DFT results

Crystal	System	Theory	Remark	Segregation energy from a substitutional site in bulk Rh (negative if bound) [eV]
titanium impurity at the CSL Σ5 (210)[001] symmetric tilt boundary in fcc rhodium	segregation site: most compressed Rh, boundary area per solute atom = 0.81 nm²	r2SCAN meta-GGA	this method missed its lab check	-0.07